First-principles data

Q: What does r²SCAN give for C2Fe7In in #225?
A: The mass density is 7.593 g/cm³, the ⟨dNN⟩ is 2.095 Å, the a-axis lattice constant is 7.738 Å and the mean interatomic distance between carbon and its 6 nearest neighbouring atoms is 1.935 Å.

Q: What does r²SCAN give for HgPbTe2 in #123 (remark: doubtful)?
A: The density of states within about 0.4 eV of the Fermi energy is 0.452 states/eV per atom.

Task: estimate the GGA-PBEsol result for Ge2IrLaSi in #107.
Answer: density of states within about 0.2 eV of the Fermi energy 0.327 states/eV per atom, VRH shear modulus G 60.22 GPa, aggregate Young's modulus Y (VRH) 154.7 GPa, c11 210.1 GPa, c12 62.58 GPa and c13 85.14 GPa

Q: What does GAM give for CoNi2 in #15?
A: The density of states within about 0.2 eV of the Fermi energy is 1.148 states/eV per atom, the electron spin polarization in an energy window around EF is -76.34 % and the largest atomic spin magnetic moment is 1.905 μ_B.